First-principles data

Crystal & Symmetry & Case & Theory & Remark & Result & experiment \\
\hline
NbGe2 & P3212 & - & HSE & - & density of states within about 0.4 eV of the Fermi level 0.293 states/eV per atom & - \\
Sn2Ge3C & Cm & - & r²SCAN & - & density of states within about 0.4 eV of the Fermi level 0.057 states/eV per atom & - \\
Cu2RuSc8 & C2/m, #12 & (110) slab, 8.9-Å-thick slab & r²SCAN & - & surface energy 1.57 J/m² & - \\
NiAs-type AlP & - & - & OFR2 & - & formation energy -0.41 eV per atom & AlP (F-43m): formation enthalpy -166.5 kJ/mol (single crystal, 298 K) \\
CSi8Sn & P1, #1 & neutral silicon vacancy (site 7 of 8), supercell size: 30 atoms & r²SCAN & - & mean outward shift of the defect site's first shell of neighbours -0.145 Å; largest shift of a host atom 0.462 Å & - \\
GeLa6Se5 & C2/m, #12 & (010) slab, 6.4-Å-thick slab & GGA-PBEsol & - & calculated band gap 0.00 eV & - \\
Co2Fe3Ni7 & C2, #5 & - & MEAM (force field) & without LO-TO splitting & highest zone-center phonon frequency 309 cm⁻¹ & - \\
Ni2O7Sc2 & Fd-3m, #227 & dysprosium-on-scandium substitution, 1 out of 8 & DD-r²SCANH & - & calculated widest gap near the Fermi level 1.075 eV; calculated gap between filled and empty levels 0.405 eV; net spin moment of the cell 5 μB; largest spin moment on one atom 4.908 μB & - \\
BrHK2S & P2_1/m, #11 & - & HSE12s & - & calculated smallest direct gap 4.593 eV & - \\
Ir3Si2Ta & P4/mmm, #123 & - & r²SCAN & - & lattice constant a 2.835 Å; lattice constant c 10.37 Å; density 16.21 g/cm³; mean distance to the nearest neighbour 2.566 Å; mean distance from Ir to its 13 nearest neighbours 2.745 Å & - \\
PbTe2Zn & P3m1, #156 & 2D sheet, 1 monolayer & HSE06+D3 & - & cleavage energy 0.19 J/m² & - \\
BaZn2AlSn & I4mm & (100) surface, 6.9 Å film & rMS-RPBEl & - & density of states within about 0.2 eV of the Fermi level 0.458 states/eV per atom & - \\
BaO3Sn & R-3, #148 & neutral barium vacancy, 40-atom host supercell, chemical potentials taken from the elemental phases & GGA-PBEsol & - & formation energy 7.81 eV & - \\
Ag2CdSnSSe3 & Cm & I substituting for Se (site 2 of 2), 1 in 12 & DFT-LDA & doubtful: it includes the strain energy of another functional's geometry & substitution energy 0.17 eV & - \\
Cu2PdPt & - & (110) slab, thickness ≈ 8 Å & GGA-PBEsol & - & work function 5.33 eV & - \\
BaGePRh2 & I4mm, #107 & (100) slab, 8.0-Å-thick slab & GGA-PBEsol & - & density of states within about 0.2 eV of the Fermi level 0.520 states/eV per atom & - \\